crystal & space group & system & functional & result \\
\hline
CaAgZnSi2 & I-4m2, #119 & nickel replacing silver, 1-in-5 replacement & HSE06 & density of states within about 0.4 eV of the Fermi level 0.185 states/eV per atom \\
YNb2Pd9 & I4/mmm & neutral Y-on-Pd antisite (site 3 of 4), 24-atom cell, from the pure elements & r2SCAN+D3(BJ)-ATM & formation energy 1.2 eV \\